Calculated properties

According to rev-vdW-DF2//r2SCAN+rVV10, bis(ethylcyclopentadienyl)ruthenium adsorbed on a full inhibitor layer of butylphosphonic acid (bound by BuPO3H2 + OH* → PC4H10O3* + H2O; 0.7 per nm²) on methylated amorphous SiO2 (a model of SiOCH), with 2.8 Si-CH3 and 1.4 OH per nm² (1.45 nm² cell) (remark: not checked against measurements; one patch of a glass that a learned potential made; the slab may have a lower form) has a molecular E$_{ads}$, negative for exothermic adsorption of -0.83 eV.

According to optB88-vdW//r2SCAN+rVV10, tris(dimethylamino)(methyl)silane adsorbed on amorphous Si3N4 with 4.3 NH2 and 4.3 NH per nm² (1.16 nm² cell) (remark: not checked against measurements; one patch of a glass that a learned potential made; the slab has a lower form) has a molecular E$_{ads}$, negative for exothermic adsorption of -0.95 eV.

According to optB88-vdW//r2SCAN+rVV10, RuO4 adsorbed on amorphous Al$_{2}$O$_{3}$ with 7.2 OH/nm² (1.11 nm² of surface per supercell) (remark: not checked against measurements; includes a surface proton's move; one patch of a glass that a learned potential made; the slab has a lower form) has a molecular E$_{ads}$, negative for exothermic adsorption of -0.88 eV.

At the r2SCAN+rVV10 level, tetrakis(dimethylamido)hafnium adsorbed on a full inhibitor layer of diethyl sulfide (bound by Et2S → C2H5S* + C2H5*; 2.7 per nm²), less one molecule per cell, on W(110) (clean surface) (1.48 nm² of surface per supercell) (remark: not checked against measurements) shows a molecular E$_{ads}$, negative for exothermic adsorption of -0.98 eV.

According to optB88-vdW//r2SCAN+rVV10, 1,3-diisopropylimidazol-2-ylidene adsorbed on bare Cu(111) (1.48 nm² cell) (remark: not checked against measurements) has a molecular E$_{ads}$, negative for exothermic adsorption of -2.10 eV.

According to r2SCAN+rVV10, dicarbonyl(cyclopentadienyl)cobalt adsorbed on a full inhibitor layer of bis(dimethylamino)dimethylsilane (bound by SiMe2(NMe2)2 → SiC6H17N2* + ½ H2; 1.9 per nm²) on Ru(0001) (clean surface) (1.57 nm² of surface per supercell) (remark: not checked against measurements; it binds more strongly between the inhibitors) has a molecular E$_{ads}$, negative for exothermic adsorption of -0.53 eV.

At the ωB97M-V//r2SCAN+rVV10 level, tetrakis(tert-butoxo)hafnium adsorbed on a full inhibitor layer of butylphosphonic acid (bound by BuPO3H2 + OH* → PC4H10O3* + H2O; 3.3 per nm²) on amorphous HfO$_{2}$ with 6.7 OH/nm² (1.19 nm² of surface per supercell) (remark: not checked against measurements; crowded by its periodic images; one patch of a glass that a learned potential made) shows a molecular E$_{ads}$, negative for exothermic adsorption of -1.15 eV.

According to optB88-vdW//r2SCAN+rVV10, (benzene)(1,3-cyclohexadiene)ruthenium adsorbed on a full inhibitor layer of aniline (bound by aniline → C6H6N* + ½ H2; 4.5 per nm²), less one molecule per cell, on bare TiN(100) (1.78 nm² cell) (remark: not checked against measurements; its electronic state is in doubt) has a molecular E$_{ads}$, negative for exothermic adsorption of -0.86 eV.